Simulation summary

Q: What does r2SCAN meta-GGA give for a neutral Ti vacancy (site 1 of 2) in HfTi2O6 (#8) (36-atom cell)?
A: The net spin magnetisation per cell is 4 μB and the largest single-site spin moment (m_max) is 0.772 μB.

Q: What does r²SCAN+rVV10 give for neutral Ga on the Sc site (site 3 of 4) in ordered Sc0.875Ga0.125N (#12) (32-atom cell, from the pure elements) (remark: doubtful: it includes the strain energy of another functional's geometry)?
A: The defect formation energy is 4.53 eV.

Q: What does DFT (PBEsol) give for neutral Pd on the Al site in PtPdAgAl (#99) (32-atom cell)?
A: The DOS within ~0.4 eV of E_F is 0.290 states/eV per atom.

Task: estimate the HSE06+D3(BJ) result for a Cd atom occupying a Bi lattice site in skippenite (Bi2Se2Te) (#166) (1 in 14) (remark: doubtful: it includes the strain energy of another functional's geometry).
Answer: substitution energy 0.37 eV

Q: What does PBEsol+DMFT give for the (110) surface of NbV4Fe5 (P4/mmm) (4.0 Å film)?
A: The maximum dynamically screened moment of a d shell in the paramagnetic state is 0.395 μB, the largest instantaneous d-shell moment m_inst is 1.940 μB and the quasiparticle mass enhancement is 1.495.

Task: estimate the DFT (PBEsol) result for a (100) slab of CaCo2Si2N (#139) (3.7 Å film).
Answer: surface energy per unit area 1.90 J/m²

Q: What does r²SCAN+SOC give for AuBi (#225)?
A: The formation energy is 0.08 eV/atom.

Task: estimate the PET-OMat-S (machine-learned potential) result for a Ga atom occupying an In lattice site in Ca8PtIn2 (#2) (1 in 6).
Answer: substitution energy 0.20 eV

Q: What does WC give for Ga2Sn2Bi (I4/mmm)?
A: The average volume per atom is 25.2 Å³/atom.

Task: estimate the r2SCAN meta-GGA result for a (110) slab of Mn5Fe2Ni3 (#65) (4.6 Å film) (remark: doubtful: this method may have relaxed the cell to another structure than the given one).
Answer: WF 4.10 eV

Task: estimate the r2SCAN meta-GGA result for LaTl5S4 (C2/m).
Answer: separation of the closest pair of atoms 2.833 Å

Task: estimate the HSEsol+SOC result for Cs2PtNiH6 (P-3m1).
Answer: calculated band gap E_g 0.37 eV

Task: estimate the HSE06 hybrid DFT result for a (0001) slab of Mg4Rh2Ag3 (#164) (8.4 Å film).
Answer: WF 4.08 eV

Task: estimate the r²SCAN+D3(BJ) result for Cs5H4Br (#12) (remark: doubtful).
Answer: average electron effective mass 1.23 m₀

Q: What does r2SCAN meta-GGA give for a (001) slab of FeAsTe (#14) (11.2 Å film)?
A: The WF is 4.72 eV.

Q: What does r²SCAN+SOC give for neutral interstitial N in Au2Ag7InSn2 (#156) (48-atom cell, from the pure elements) (remark: doubtful: it includes the strain energy of another functional's geometry)?
A: The defect formation energy is 1.83 eV.

Q: What does HSEsol give for MgAu8Al2 (#12)?
A: The DOS within ~0.4 eV of E_F is 0.200 states/eV per atom.

Task: estimate the r²SCAN+D3(BJ) result for a (010) slab of Rb2PdO2 (#36) (16.8 Å film).
Answer: surface energy per unit area 0.81 J/m²

Q: What does PET-OMAD-S (machine-learned potential) give for a neutral Pt vacancy (11-fold site) in Pt4Sn (#15) (30-atom cell, Pt-rich) (remark: doubtful: it relaxed to a cell whose proportions differ from the given one's by over 8%)?
A: The defect formation energy is 1.06 eV.

Task: estimate the DFT (PBEsol) result for FeCoGa2 (P4/mmm).
Answer: DOS within ~0.4 eV of E_F 0.858 states/eV per atom, spin polarisation of the electronic states near the Fermi level -21.99 % and largest single-site spin moment (m_max) 0.406 μB

Task: estimate the HSE06 hybrid DFT result for a (10-11) slab of Ru2IrO6 (#164) (11.2 Å film) (remark: doubtful: it includes the strain energy of another functional's geometry).
Answer: surface energy per unit area 0.72 J/m²

Task: estimate the r2SCAN meta-GGA result for a Ni atom occupying an Ag lattice site in AgCuCdGeSe4 (#82) (1 in 4).
Answer: calculated highest occupied to lowest unoccupied eigenvalue gap 0.000 eV

Q: What does DFT (PBEsol) give for a (111) slab of Fe2Rh6B (#225) (8.9 Å film)?
A: The magnetization M is 0.88 μB/atom.

Task: estimate the HSE12s result for Co8FeRu5Ni2 (#121).
Answer: magnetization M 1.76 μB/atom

Q: What does DFT-LDA give for a neutral Br vacancy in RbGeFBr2 (#11) (40-atom cell)?
A: The calculated largest energy gap near the Fermi level is 2.531 eV and the calculated highest occupied to lowest unoccupied eigenvalue gap is 0.610 eV.

Task: estimate the r²SCAN+SOC result for LaPdTl (P31m).
Answer: DOS within ~0.4 eV of E_F 0.606 states/eV per atom

Q: What does HISS give for a Pb atom occupying an In lattice site (3-fold site) in Ba3In5 (#194) (1 in 20)?
A: The DOS within ~0.4 eV of E_F is 0.371 states/eV per atom.

Q: What does r2SCAN meta-GGA give for Ni2Fe2CoPd2 (#6) (remark: doubtful: it includes the strain energy of another functional's geometry)?
A: The mixing energy relative to Ni2Fe2Co3 and Ni2Fe2Pd3 in the R3m structure is 23.51 meV per atom.

Q: What does HSE06 hybrid DFT give for a (001) slab of YRu4Sn6 (#121) (4.9 Å film)?
A: The WF is 4.60 eV.

Q: What does DFT (PBEsol) give for the (110) surface of Sc4CoNi3 (P4/mmm) (6.6 Å film)?
A: The DOS within ~0.2 eV of E_F is 0.781 states/eV per atom and the largest single-site spin moment (m_max) is 0.000 μB.

Task: estimate the DFT-LDA result for a (10-10) slab of CaAgBi (#186) (8.3 Å film).
Answer: WF 4.44 eV

Q: What does MS0 give for a Mn atom occupying a Hf lattice site in SrHfO3 (strontium hafnate) (#62) (1 in 8) (remark: doubtful: it includes the strain energy of another functional's geometry)?
A: The substitution energy is 5.14 eV.